DFT results

Compound	Method	Remark	ΔE$_{form}$ [eV]
fourfold vacancy beside Ti and Y in HfO2 at Δμ(O) = −4.15 eV	HSE06	Fermi level 2 eV below the conduction edge	2.54